A surface Pt atom (bonded to 9 Pt, and to C of the adsorbate; 0.1 Å above the adsorbate-free surface's top heavy atom) beside the adsorbed product of the step RuCp2 → C10H9Ru* + H* (RuCp2 dissociates at a C-H bond of a ring) on bare Pt(111) surface (coverage 0.94 per nm²) was studied in r2SCAN+rVV10 (remark: the program warned about the relaxation's electronic state; the product may have lower forms), where its minimum Pt–Pt bond length equals 2.77 Å, its longest Pt-Pt bond distance equals 2.88 Å and its distance from surface Pt to the bonded C atom of the adsorbate equals 1.95 Å.